First-principles data

DFT-r2SCAN run on WGe2 in Pnma, at 600 K (remark: metallic, and in good metals electrons carry most of the heat; by r2SCAN, their part is 20 W/(m K) at 300 K; the lattice part leaves out scattering by electrons, so may be too high) finished: a-axis lattice thermal conductivity = 7.0 W m-1 K-1, b-axis lattice thermal conductivity = 10 W m-1 K-1, lattice thermal conductivity κ_l in the c direction = 8.2 W m-1 K-1